{"compound": "V2N (divanadium nitride)", "space_group": "No. 162", "system": "vacancy-mediated rhodium diffusion, on V's site, paired with a vacancy of V, rich limits set by the pure elements or spontaneous vacancies, ignoring other compounds", "method": "r2SCAN", "remark": "this method missed its lab check; diffusion in real samples may be far faster", "activation energy of diffusion with equilibrium vacancies (V-rich) [eV]": 4.97, "activation energy of diffusion with equilibrium vacancies (N-rich) [eV]": 3.33}
{"compound": "Ti5Si3 (pentatitanium trisilicide)", "space_group": "No. 193", "system": "vacancy-mediated potassium diffusion, on Ti's site, paired with a vacancy of Ti, rich limits set by the pure elements or spontaneous vacancies, ignoring other compounds", "method": "RPBE on r2SCAN geometries", "remark": "the same calculation in r2SCAN missed its lab check; diffusion in real samples may be far faster", "activation energy of diffusion with equilibrium vacancies (Ti-rich) [eV]": 4.89, "activation energy of diffusion with equilibrium vacancies (Si-rich) [eV]": 3.69}
{"compound": "NbAl3 (niobium trialuminide)", "space_group": "No. 139", "system": "vacancy-mediated scandium diffusion, on Al's site, paired with a vacancy of Al, rich limits set by the pure elements or spontaneous vacancies, ignoring other compounds", "method": "optB86b-vdW on r2SCAN geometries", "remark": "the same calculation in r2SCAN missed its lab check; diffusion in real samples may be far faster", "activation energy of diffusion with equilibrium vacancies (Nb-rich) [eV]": 2.76, "activation energy of diffusion with equilibrium vacancies (Al-rich) [eV]": 3.32}
{"compound": "IrSi", "space_group": "Pnma", "system": "Mg migration by the vacancy mechanism, on Si's site, paired with a vacancy of Si, axes b < a < c, rich limits set by the pure elements or spontaneous vacancies, ignoring other compounds", "method": "RPBE on r2SCAN geometries", "remark": "the same calculation in r2SCAN missed its lab check; an upper bound; diffusion in real samples may be far faster", "activation energy of diffusion with equilibrium vacancies (Ir-rich) [eV]": 2.81, "activation energy of diffusion with equilibrium vacancies (Si-rich) [eV]": 4.13}
{"compound": "ZrC (zirconium monocarbide)", "space_group": "No. 225", "system": "vacancy-mediated osmium diffusion, on C's site, paired with a vacancy of C, rich limits set by the pure elements or spontaneous vacancies, ignoring other compounds", "method": "r2SCAN", "remark": "this method missed its lab check; diffusion in real samples may be far faster", "activation energy of diffusion with equilibrium vacancies (Zr-rich) [eV]": 1.66, "activation energy of diffusion with equilibrium vacancies (C-rich) [eV]": 2.80}